First-principles data

We ran ωB97X-D3(BJ) on the gas-phase ligand exchange CoCl2 + SiH3N(CH3)2 → Co(N(CH3)2)Cl + SiH3Cl and found that its length of the reacting Co–Cl bond in the first reactant is 2.09 Å, its BO_Mayer(Co–Cl) of the reacting bond in reactant 1 is 1.13, its atomic charge of Co in the first reactant from Hirshfeld population analysis is 0.44 e, its d(Si–N) of the reacting bond in the second reactant is 1.72 Å, its Si–N Mayer bond order in the second reactant (reacting bond) is 1.11 and its Hirshfeld charge of the silicon atom in the second reactant is 0.34 e.